## Cl interstitial in low-density amorphous InGaZnO<sub>4</sub> (5.24 g/cm³), charge -1, as a chloride ion, with Cl bonded to Zn at 2.47 Å, In at 2.64 Å, In at 2.71 Å
r2SCAN results
remark: a learned potential made the glass
largest harmonic vibrational wavenumber with only the defect atoms free to move: 248 cm-1
Bader charge q<sub>Bader</sub> of that Cl: -0.67 e